First-principles data

When a surface N atom (bonded to 2 H and Si, and to Hf of the adsorbate; donating an H bond to N; 0.1 Å above the adsorbate-free surface's top heavy atom; one of 3 alike) beside the adsorbed product of the step Hf-N-H* + BCl3 → Hf-N-BCl2* + HCl (earlier: HfCl4 binds at N-H and loses Cl as HCl, then NH3 replaces the grafted group's Cl with NH2, releasing HCl (three times)) on β-Si3N4(0001) (6.0 NH2/nm², 6.0 NH/nm²) (coverage = 0.67/nm2) is calculated with r2SCAN on r2SCAN+rVV10 geometries (remark: the product may have lower forms), the ground-state Bader charge of N is -1.63 e, the Bader charge on core-ionised N, counting the hole's positive charge is -1.42 e and the range of initial-state N 1s core-level shifts among like atoms (max − min) is 0.31 eV.

We ran r2SCAN on r2SCAN+rVV10 geometries on an N atom (bonded to H and 2 Si, and to Mo of the surface) of intact adsorbed SiMe3(NHSiMe3) on bare Mo(110) (coverage 0.89 per nm²) and found that its ground-state Bader charge of N is -1.93 e, its Bader charge on core-ionised N, counting the hole's positive charge is -1.60 e and its Bader electrons gained by the adsorbate upon core-hole creation (overestimates the charge transfer) is 0.48.

When an N atom (in C11H24HfN3; bonded to H, 2 C and Hf; donating an H bond to O) of reacted HfCp(NMe2)3 (turned into C11H24HfN3 (with H from the slab, on O)) on amorphous SiO2 with 4.1 OH groups/nm² (coverage = 0.69/nm2) is calculated with r2SCAN on r2SCAN+rVV10 geometries (remark: one small patch, and a learned potential made the glass; the surface is metastable, as it has a lower form; other products may be lower), the ground-state Bader charge of N is -1.17 e, the Bader charge on core-ionised N, counting the hole's positive charge is -1.17 e and the Bader electrons gained by the adsorbate upon core-hole creation (overestimates the charge transfer) is 0.06.

When a H–N defect pair (H_i–N_Ge) in Ge (at the measured lattice, charge 0, atom: N with 1 H at 1.06 Å and 3 Ge at 2.08 Å, part of the defect) is calculated with DFT (r2SCAN), the ground-state Bader charge of N is -1.33 e.

We ran r2SCAN on r2SCAN+rVV10 geometries on an N atom (bonded to 2 C) of gaseous N,N'-diisopropyl-N'',N''-dimethylguanidine (Hguan) (free gas-phase molecule) and found that its ground-state Bader charge of N is -1.30 e and its Bader charge on core-ionised N, counting the hole's positive charge is -1.18 e.

We ran r2SCAN on r2SCAN+rVV10 geometries on an N atom (in C2H6N; bonded to 2 C, and to 2 Ru of the surface) of reacted Ta(NMe2)5 (split into C8H24N4Ta (on Ru) and C2H6N (on Ru)) on bare Ru(0001) surface (coverage = 0.99/nm2) (remark: other products may be lower) and found that its ground-state Bader charge of N is -1.08 e, its Bader charge on core-ionised N, counting the hole's positive charge is -1.13 e and its Bader electrons gained by the adsorbate upon core-hole creation (overestimates the charge transfer) is 0.73.

We ran DFT (r2SCAN) on In on Ga's site next to a vacancy of N in wurtzite GaN (P63mc) (charge +1) (remark: the vacancy's electrons may be shared out unevenly) and found that its N Bader charge (mean of 2 atoms, 3.7 Å from defect centre) is -1.60 e and its N Bader charge (mean of 2 atoms, 3.9 Å from defect centre) is -1.60 e.

We ran DFT (r2SCAN) on a vacancy–C defect pair (VN–CN) in AlN (charge state +2) and found that its N Bader charge (one atom, 3.9 Å from the defect center) is -2.39 e, its Al Bader charge (one atom, 3.9 Å from the defect center) is 2.37 e, its N Bader charge (mean of 2 atoms, 4.1 Å from defect centre) is -2.39 e, its Al Bader charge (one atom, 4.4 Å from the defect center) is 2.40 e, its N Bader charge (one atom, 4.4 Å from the defect center) is -2.40 e and its N Bader charge (one atom, 6.1 Å from the defect center) is -2.43 e.

We ran DFT (r2SCAN) on N at an interstitial site (N_i) in cubic Rh (Fm-3m) (energetically preferred site, N with 6 neighboring Rh) and found that its Bader charge on N is -0.88 e and its Bader atomic volume of nitrogen is 6.7 Å^3.

We ran r2SCAN on r2SCAN+rVV10 geometries on an N atom (bonded to 2 N, and to Ti of the surface) of intact adsorbed benzotriazole on clean TiN(100) surface (coverage = 0.86/nm2) and found that its ground-state Bader charge of N is -0.27 e, its Bader charge on core-ionised N, counting the hole's positive charge is -0.55 e and its Bader electrons gained by the adsorbate upon core-hole creation (overestimates the charge transfer) is 1.05.

When an N atom (in C2H6N; bonded to 2 C, and to Ti of the surface; one of 2 alike) of reacted Sn(NMe2)4 (split into C2H6NSn (on Si and Ti), 2 × C2H6N (on Ti) and C2H6N (on Si)) on clean C54 TiSi2(001) surface (coverage = 0.64/nm2) is calculated with r2SCAN on r2SCAN+rVV10 geometries (remark: the thin slab distorts; the surface is metastable, as it has a lower form; other products may be lower), the ground-state Bader charge of N is -1.26 e, the Bader charge on core-ionised N, counting the hole's positive charge is -1.20 e and the Bader electrons gained by the adsorbate upon core-hole creation (overestimates the charge transfer) is 0.61.

When an N atom (bonded to 2 C and Si, and to Al of the surface) of intact adsorbed SiH3(NiPr2) on bare α-Al2O3(0001) (coverage 0.73 per nm²) is calculated with r2SCAN on r2SCAN+rVV10 geometries (remark: at best metastable, as a reacted form is lower), the ground-state Bader charge of N is -1.56 e, the Bader charge on core-ionised N, counting the hole's positive charge is -1.36 e and the Bader electrons gained by the adsorbate upon core-hole creation (overestimates the charge transfer) is 0.12.

We ran DFT (r2SCAN) on an oxygen divacancy (VO–VO) in sinoite (N2OSi2) (charge state +2) (remark: the vacancy's electrons may be shared out unevenly) and found that its N Bader charge (mean of 4 atoms, 4.3 Å from defect centre) is -2.28 e.

We ran r2SCAN on r2SCAN+rVV10 geometries on an N atom (in C12H33HfN4; bonded to H, 2 C and Hf) of reacted Hf(NEtMe)4 (turned into C12H33HfN4 (with H from the slab, on O)) on (2×1)-reconstructed Si(100) surface with one Si–OH and one Si–H per dimer, all Si–OH on the same side of the row (coverage = 0.42/nm2) (remark: other products may be lower) and found that its ground-state Bader charge of N is -1.21 e, its Bader charge on core-ionised N, counting the hole's positive charge is -1.22 e and its Bader electrons gained by the adsorbate upon core-hole creation (overestimates the charge transfer) is 0.09.

When an N atom (bonded to 3 H, and to Cu of the surface) of intact adsorbed NH3 on bare Cu(111) surface (coverage = 1.14/nm2) is calculated with r2SCAN on r2SCAN+rVV10 geometries, the ground-state Bader charge of N is -1.21 e, the Bader charge on core-ionised N, counting the hole's positive charge is -1.40 e and the Bader electrons gained by the adsorbate upon core-hole creation (overestimates the charge transfer) is 0.49.

When an excess nitrogen atom in a-WSi2 (in one cell, at the most stable site, with nearby atoms Si 1.87, Si 1.87, Si 1.92, W 2.16, W 2.17 Å away) is calculated with DFT (r2SCAN) (remark: a learned potential made the glass), the Bader charge on N is -2.12 e, the approximate partial atomic volume of nitrogen is 6.2 Å^3 and the max. host atom displacement (Si moves most) is 0.30 Å.

We ran r2SCAN on r2SCAN+rVV10 geometries on an N atom (in C6H17HfN2O; bonded to 2 C and Hf; one of 2 alike) of the adsorbed product of the step O-Hf(NEtMe)3* + H2O → O-Hf(NEtMe)2(OH)* + HNEtMe (earlier: Hf(NEtMe)4 binds at O-H and loses NEtMe as HNEtMe) on hydroxylated monoclinic HfO2(001), with 7.6 bridging OH per nm² (coverage 0.95 per nm²) (remark: the product may have lower forms) and found that its ground-state Bader charge of N is -1.29 e, its Bader charge on core-ionised N, counting the hole's positive charge is -1.21 e, its Bader electrons gained by the adsorbate upon core-hole creation (overestimates the charge transfer) is 0.16 and its range of initial-state N 1s core-level shifts among like atoms (max − min) is 0.19 eV.

When an N atom (bonded to 2 C and Mg; one of 4 alike) of gaseous bis(N,N'-diisopropylacetamidinato)magnesium (Mg(iPr-amd)2) (isolated molecule) is calculated with r2SCAN on r2SCAN+rVV10 geometries, the ground-state Bader charge of N is -1.46 e and the Bader charge on core-ionised N, counting the hole's positive charge is -1.27 e.

We ran r2SCAN on r2SCAN+rVV10 geometries on an N atom (bonded to 2 H, and to 2 Al of the surface) of intact adsorbed NH2 on bare Al(111) surface (coverage = 0.91/nm2) and found that its ground-state Bader charge of N is -1.74 e, its Bader charge on core-ionised N, counting the hole's positive charge is -1.52 e and its Bader electrons gained by the adsorbate upon core-hole creation (overestimates the charge transfer) is 0.35.

When N on S's site at the I2 stacking fault on (0001) in CdS (P63mc) (charge -1) is calculated with DFT (r2SCAN), the Bader charge of N at the site nearest the fault plane is -1.35 e, the nearest-neighbour distance of N at the site closest to the fault plane is 2.163 Å, the Bader charge of N far from the fault is -1.36 e and the N nearest-neighbour distance far from the fault plane is 2.163 Å.

We ran DFT (r2SCAN) on a vacancy–N defect pair (VO–NO) in MgO (charge +1, atom: N with 6 Mg at 2.03 to 2.14 Å, part of the defect) and found that its ground-state Bader charge of N is -2.28 e.

We ran DFT (r2SCAN) on N on O's site next to interstitial H in wurtzite ZnO (P63mc) (charge 0, atom: N with 1 H at 1.03 Å and 4 Zn at 2.02 to 2.03 Å, part of the defect) and found that its ground-state Bader charge of N is -1.52 e.

We ran DFT (r2SCAN) on an O–N defect pair (OS–NS) in molybdenite (MoS2) (P63/mmc) (2H polytype, at the measured lattice, charge -1, atom: N with 3 Mo at 2.02 Å and 1 O at 2.39 Å, part of the defect) and found that its ground-state Bader charge of N is -1.10 e.